Zn_Si near the a-SiO2/a-InGaZnO4 interface (model 2), 1.9 Å into the amorphous SiO2 from interface 2, at a site bonded to 4 O / r2SCAN (remark: one site in one model; a metastable level in HSE06; includes a wider rearrangement of the stack; not converged with the cell's size; the same calculation in HSE06 missed its lab check) / thermodynamic transition level ε(-1/-2) relative to the valence band maximum of amorphous InGaZnO4: 0.84 eV
N on O's site near the interface of amorphous Al2O3 on amorphous InGaZnO4, 0.6 Å into the amorphous InGaZnO4 from interface 2, at a site bonded to 1 Al + 1 Ga + 1 In / HISS (remark: one site in one model; a metastable level in HSE06; the glass itself may hold the carrier; includes a wider rearrangement of the stack; not converged with the cell's size; an unsure charge correction; its depth differs with its charge; the same calculation in HSE06 missed its lab check) / thermodynamic transition level ε(+4/+3) relative to the valence band maximum of amorphous InGaZnO4: 2.86 eV